[r2SCAN+rVV10] a shorted capacitor of polar (Pca21) HfO2 (001) between Ti-ended TiB2(0001) electrodes, 8 cation planes thick, AlB2-type TiB2 strained to fit the film, abrupt single-domain model, polarization counted from cubic fluorite (remark: the same calculation in HSE06 missed its lab check): n-type SBH (polarization away from the interface) = 1.09 eV, φ_Bn at the interface where P points from the film into the electrode = 0.65 eV, E_F − E_V at the interface that the polarisation points away from = 3.85 eV, hole barrier Φ_h at the interface with positive bound polarization charge = 4.28 eV
[r2SCAN on r2SCAN+rVV10 geometries] bare (-111) surface of monoclinic HfO2, O atom (bonded to Mo) of intact adsorbed MoOCl4, surface coverage 0.76 nm⁻²: net Bader charge of the oxygen atom in the ground state = -0.69 e
[r2SCAN-D4/SMD//B3LYP-D4] neutral Si–N hydrolysis of Si(OH)3-NHSiH3 (Si3N4 cluster model) in water, associative pathway in pure water, 2 extra explicit H2O (remark: this method missed its lab check; ωB97M-V's Si-N barriers are far below those from measured etch rates): maximum Gibbs energy rise from the reactants or any minimum to a later transition state at 25 °C = 73.4 kJ/mol, log10 k (Eyring, per bond, k in s⁻¹, 25 °C, pure water) = -0.1
[r2SCAN with half a core hole] low-density non-crystalline InGaZnO4 (mass density 5.24 g/cm³), O atom (neighbours Ga at 1.85 Å (which has 4 O), In at 2.02 Å (5 O), In at 2.08 Å (5 O)), quenched sample no. 6, free of defects, convolved with a 1 eV broadening function, energies calibrated on the observed peak of ZnO (remark: not checked against measurements; a learned potential made the glass): O K-edge XAS peak cross-section (1st of 2 peaks) = 0.76 Mb, O K-edge XANES peak height (absolute cross section, 2nd of 2 peaks) = 1.26 Mb
[rev-vdW-DF2] reaction SiH3CH3* → SiH2CH3* + H* on Si-terminated PtSi(011) (axes b < a < c) precovered with 15.8 Si per nm², supercell area of 1.58 nm² (remark: this method missed its lab check on clean surfaces' barriers; the surface itself rearranges; the layer rearranges into a lower form than its reference; an adsorbed state may be short-lived; the search may have missed a lower arrangement of the layer): reverse activation barrier from the separately adsorbed products = 1.99 eV
[RPBE ΔSCF on r2SCAN+rVV10 geometries] bare Co(0001), N atom (in C2H6N; bonded to 2 C, and to 2 Co of the surface) of the adsorbed product of the step Ti(NMe2)4 → Ti(NMe2)3* + NMe2*, coverage 1.19 per nm² (remark: not checked against measurements; the product may have lower forms): N 1s BE shift vs. N bonded to 2 C and Ti in Ti(NMe2)4(g) (adsorbate-free surface WF added) = 0.07 eV
[rev-vdW-DF2] gaseous Hf(C15H28N3)(NMe2)3 (C15H28N3 has SMILES CN(C)C(=NC1CCCCC1)[N-]C1CCCCC1), from the crystal with space group P21/c, 4 formula units per primitive cell, hypothetical packing copied from the Ti analogue: net dipole moment = 3.81 D, mean Hf-N bond length = 2.137 Å
[r²SCAN] amorphous Ga-Zn oxide (Ga:Zn = 1:5), O atom (bonded to 4 Zn; 2.73 Å from the defect) at an O vacancy with one H 2.6 Å away (charge -1; as H on metal; the missing O was bonded to 1 Ga and 2 Zn; the metals nearest to the vacant site are Zn at 1.4 Å, Zn at 1.5 Å, Zn at 1.8 Å, Ga at 2.5 Å and Zn at 2.9 Å) (remark: such values missed their lab check; a learned potential made the glass; it may ionize in a larger cell; metals trap two of the electrons, and in HSE06 such forms are almost never as stable as charge +1): electric quadrupole coupling constant C_Q of the O-17 nucleus = 3.55 MHz, asymmetry parameter of the nuclear quadrupole interaction = 0.50
[GGA-PBEsol] S substituted at Co sites of the B20 CoSi(001)/bcc Ta(110) coincidence interface, 1 solute per 1.15 nm², 6:15 surface unit cell match, twist angle 1°, Ta strain 2.7% and -3.2% (remark: the same calculation in r2SCAN missed its lab check; an idealized interface, with no sites tried inside the Ta; a lower, rearranged form isn't counted; the interface was relaxed in a higher electronic state; a lower, rearranged form on a fracture surface isn't counted; the conductor would break within itself first): Rice-Wang change in work of separation per solute atom, solute on the Ta fracture surface (negative if embrittling) = -3.07 eV
[rev-vdW-DF2] pristine TiN(100), ordered monolayer of the alcohol C12H26O (R-OH → RO* + ½ H2, R = dodecyl), 3.2 molecules per square nanometre, with 2 in the computational cell (remark: not checked against measurements): ΔE_rxn per molecule (vs uncoated surface + gas, negative if favourable) = -2.23 eV, areal reaction energy ΔE/A (uncoated surface and gas as reference, ΔE < 0 favorable) = -7.1 eV/nm², work function of the bare surface = 3.18 eV
[PBE0-D3(BJ) on r2SCAN+rVV10 geometries] amorphous-phase ZnSnO3, reaction Zn-O + NH3 → Zn-NH2 + H-O of one molecule with one Zn-O bond, at one 1.92 Å bond of the attacked ZnO4 unit, selected for low transition-state energy, the leaving O bound to 2 Zn and 1 Sn at 123° and 125° from the bond (remark: barely checked against measurements; a learned potential made the glass; other bonds change too; probably about 0.2 eV too low, to judge by coupled cluster on molecules; the search is unsure in glasses with a metal; includes the molecule's move from another atom, where it may react more easily; the attacked bond doesn't fully break): ΔE‡ relative to the molecule's lowest minimum beside the bond = 0.71 eV
[HSE06 on r2SCAN geometries] SnO2 (P42/mnm) doped on the O site at an atomic ratio I/(I+O) of 2.08% (1.1×10²¹ cm⁻³), neutral dopant superlattice, lattice fixed at the undoped r2SCAN value, C_s site, without SOC (remark: not checked against measurements; another form is close in energy, and other methods may prefer it): carrier group velocity at the Fermi surface divided by that of the pristine host band, corrected for the array's zone folding = 1.02, spectral weight of the band crossing E_F after unfolding = 91 %, contribution of iodine orbitals to the band on the Fermi surface (FS) = 2.5 %, percentage contribution of the replaced atom to the undoped band at the Fermi level = 0.9 %
[HSE06 on r2SCAN geometries] non-crystalline In-Zn oxide of metal composition In:Zn = 1:2, H atom (of a hydroxyl; nearest O at 0.975 and 2.13 Å; its O has Zn at 1.99 Å (which has 4 O), Zn at 2.14 Å (5 O), In at 2.39 Å (6 O)) at interstitial H (charge -1; as a hydroxyl; nearest metals Zn at 2.4 Å, In at 2.5 Å, Zn at 2.6 Å, In at 2.7 Å and Zn at 2.7 Å) (remark: such values missed their lab check, which had only other elements; a learned potential made the glass; it may ionize in a larger cell; metals trap two of the electrons, and in HSE06 such forms are almost never as stable as charge +1): C_Q (e²qQ/h) of ²H = 0.271 MHz, asymmetry parameter of the nuclear quadrupole interaction = 0.04
[HSE06-D3(BJ)//r2SCAN+rVV10] SnF4(001), reaction Sn(dmae)2* + 2 F* → Sn vacancy + SnF2(dmae)2(g) (dmae = 2-dimethylaminoethoxide) at a top Sn atom (originally bonded to 6 F), 1.65 nm² supercell (remark: not checked against measurements): etch product desorption energy = 4.07 eV
[r2SCAN+rVV10] amorphous-phase TiO2, one triplet O2 molecule, lowest-energy site in one cell, centered 2.49 Å from the nearest atom of the pristine glass, shortest O–O contact 2.69 Å (remark: not checked against measurements; a learned potential made the glass; the search can miss sites where the gas takes an electron or reacts): solution energy (relative to the free gas, negative if bound) = 0.05 eV, zero-point energy correction to the solution energy = 0.05 eV
[ωB97M-V with measured sublimation enthalpies and rev-vdW-DF2's formation energy of the solid] reaction TiF4(g) + 8 SiH2I2(g) → TiSi2(s) + 4 SiI4(g) + 2 SiF2(g) + 8 H2(g) (remark: this method missed its lab check): heat of reaction at 298 K (ΔH) = 0.72 eV
[DD-r2SCAN] cubic gallium(III) phosphide, substitutional Pt on the Ga site (Pt_Ga), global-minimum configuration found for each charge state (remark: the spin is unsure; not checked against measurements): lowest principal value of the defect elastic dipole, q = -1, Fermi energy at the valence-band maximum (expansion positive) = -10.2 eV, elastic dipole tensor, middle principal component, q = -1, E_F at VBM, positive if the defect expands the lattice = 2.5 eV, most positive principal value of the elastic dipole tensor for charge state -1, Fermi level pinned at the VBM (positive for an expansive defect) = 2.5 eV
[r2SCAN molecular dynamics] initially clean Al(111) surface with Br at a coverage of 10.9 × 10¹⁴ cm⁻², recoil ejection of AlBr2 from the surface, 1.834 eV kick of the AlBr2 group as a whole away from the surface along its normal, attached through 2 Al-Br bonds, Al 2.06 Å below the topmost atom, 0.83 nm² cell at 0 K, one trajectory, fragment = kicked atoms with any co-departing ligands, minus dropped ones (remark: may be off, as the trajectory didn't conserve energy well): restoring (binding) force on the ejecting fragment at 39.03 fs = 1.50 eV/Å, restoring (binding) force on the ejecting fragment at 89.67 fs = 1.44 eV/Å, restoring (binding) force on the ejecting fragment at 179.27 fs = 1.00 eV/Å, restoring (binding) force on the ejecting fragment at 522.1 fs = 0.21 eV/Å, restoring (binding) force on the ejecting fragment at 1133.74 fs = -0.23 eV/Å, restoring (binding) force on the ejecting fragment at 1285.68 fs = 0.20 eV/Å
[ωB97M-V//ωB97X-D3(BJ)] the gas-phase dissociation Pt(CO)2(PMe3)⁺ → Pt(CO)(PMe3)⁺ + CO (remark: not checked against measurements; far from the other functionals): energy of dissociation at 0 K = 1.17 eV
[PBE0-D3(BJ)/SMD//B3LYP-D4] the aqueous oxidation of the Si-C bond of Si(OH)F2-CH3 (a cluster model of a low-k organosilicate) by peracetic acid, 3 further explicit waters, etchant at 1 mol/L, multistep oxidation (remark: this method missed its lab check; the change with temperature is unreliable): lg(k/s⁻¹) per bond from Eyring theory at 80 °C and c(etchant) = 1 mol/L = -6.5
[PBE0-D3(BJ)/SMD//B3LYP-D4] Si-Ge bond oxidation in an aqueous medium with ClO⁻ as the oxidant (SiGe represented by a SiH(OH)2-GeH3 cluster), 3 additional explicit water molecules, 1 M etchant, stepwise oxidation (remark: this method missed its lab check): G(reactant complex) − G(separated reactants) at 25 °C = 8.3 kJ/mol, ΔG‡(TS1) vs. separated reactants (Si–O formation, 25 °C) = 36.6 kJ/mol, ΔG of the adduct intermediate with respect to the separate reactants at 25 °C = 26.4 kJ/mol, free energy of the second transition state with respect to the isolated reactants, Ge–O bond making, Si–Ge bond breaking and O–Cl bond breaking, 25 °C = 31.9 kJ/mol, Gibbs free energy of the product complex relative to the separated reactants at 25 °C = -426.7 kJ/mol
[RPBE//r2SCAN+rVV10] LaCl3(10-10), reaction La* + Cl* + C2H6(g) → La(C2H5)* + HCl(g) at a top La atom (originally bonded to 8 Cl), 1.96 nm² supercell (remark: not checked against measurements): energy change on ligand uptake = 3.00 eV
[HSE06-D3(BJ) on r2SCAN+rVV10 geometries] one N atom on free-standing monolayer h-BN with a six-atom pore (one ring) whose 6 edge atoms are each terminated by one H, in its deepest site (remark: a lower state that displaces an atom of the sheet isn't counted): net magnetic moment = 1 μ_B, calculated E_LUMO − E_HOMO at Γ (72 sheet atoms per periodic cell) = 3.36 eV
[LAK on r2SCAN geometries] cubic BN (F-43m) with O on 3.12% of the N sites (2.7×10²¹ cm⁻³), periodic array of neutral dopants, at the undoped r2SCAN lattice, no spin-orbit coupling (remark: not checked against measurements): doping-induced shift of the lowest level of the split conduction band edge = -0.693 eV, spectral weight (split conduction band edge, lowest level) = 31 %, ΔE_C on doping, 2nd-lowest sublevel of the split edge = 0.083 eV, unfolded spectral weight of the second-lowest component of the split conduction band minimum = 67 %